| Formula | Space group | Theory | Result |
|---|---|---|---|
| SrY₅Bi₆ | C2/m | r2SCAN+rVV10 | 4d orbital population per Y atom (occupied states) 1.9; 6s orbital population per Bi atom (occupied states) 1.6; Bi 6s-band center vs. EF (occupied states) -10.20 eV; 6p orbital population per Bi atom (occupied states) 4.0; Bi 6p-band center vs. EF (occupied states) -1.63 eV |
| SbSeCl₉ | P2₁/m | r2SCAN+rVV10 | 5s orbital population per Sb atom (occupied states) 1.3; mean energy of the filled antimony 5s states measured from the valence band edge -10.14 eV; 5p orbital population per Sb atom (occupied states) 2.2; 4p orbital population per Se atom (occupied states) 3.0; 3p orbital population per Cl atom (occupied states) 5.3; mean energy of the filled chlorine 3p states measured from the valence band edge -1.70 eV |
| YScRuRh | F4̄3m | r2SCAN | 4d orbital population per Y atom (occupied states) 2.1; Y 4d-band center vs. EF (occupied states) -2.31 eV; 3d orbital population per Sc atom (occupied states) 1.7; Sc 3d-band center vs. EF (occupied states) -1.94 eV; 4d orbital population per Ru atom (occupied states) 7.6; Ru 4d-band center vs. EF (occupied states) -1.65 eV |
| Cs₃VBr₇ | P4/mbm | r2SCAN+U+rVV10 | 5p orbital population per Cs atom (occupied states) 6.0; mean energy of the filled cesium 5p states measured from the valence band edge -6.73 eV; 3d orbital population per V atom (occupied states) 3.4; mean energy of the filled vanadium 3d states measured from the valence band edge -2.50 eV; 4p orbital population per Br atom (occupied states) 5.5; mean energy of the filled bromine 4p states measured from the valence band edge -1.45 eV |
| AgAuSn3 | C2/c | r2SCAN | 5p orbital population per Sn atom (occupied states) 2.6; Sn 5p-band center vs. EF (occupied states) -3.25 eV |
| GaAlO₃ | R32 | r2SCAN | 4s orbital population per Ga atom (occupied states) 0.5; mean energy of the filled gallium 4s states measured from the valence band edge -5.69 eV; 4p orbital population per Ga atom (occupied states) 0.7; mean energy of the filled gallium 4p states measured from the valence band edge -3.63 eV; 3p orbital population per Al atom (occupied states) 0.6; mean energy of the filled aluminum 3p states measured from the valence band edge -3.49 eV |
| Y₂InSi₂ | Pbam | r2SCAN | 3p orbital population per Si atom (occupied states) 2.9; Si 3p-band center vs. EF (occupied states) -3.48 eV |
| Sc₂Mn₁₂GaGe₁₁ | P6̄m2 | r2SCAN | 4p orbital population per Ga atom (occupied states) 2.2; Ga 4p-band center vs. EF (occupied states) -3.68 eV; 4s orbital population per Ge atom (occupied states) 1.4; Ge 4s-band center vs. EF (occupied states) -8.90 eV; 4p orbital population per Ge atom (occupied states) 3.0; Ge 4p-band center vs. EF (occupied states) -3.49 eV |
| MnPd₅Sn₃ | P6₃/mcm | r2SCAN | 5p orbital population per Sn atom (occupied states) 2.7; Sn 5p-band center vs. EF (occupied states) -3.82 eV |
| poitevinite (CuSO₄·H₂O) | - | r2SCAN+U | 2p orbital population per O atom (occupied states) 5.0; mean energy of the filled oxygen 2p states measured from the valence band edge -3.41 eV |
| Ba4InIr3O12 | C2/m | r2SCAN | 5d orbital population per Ir atom (occupied states) 6.6; Ir 5d-band center vs. EF (occupied states) -4.21 eV; 2p orbital population per O atom (occupied states) 5.0; O 2p-band center vs. EF (occupied states) -3.77 eV |
| La₂Co₃PdAs₄ | P4̄m2 | r2SCAN | 5d orbital population per La atom (occupied states) 2.3; 4f orbital population per La atom (occupied states) 0.2; La 4f-band center vs. EF (occupied states) -1.89 eV; 3d orbital population per Co atom (occupied states) 7.9; Co 3d-band center vs. EF (occupied states) -1.84 eV; 4d orbital population per Pd atom (occupied states) 9.3 |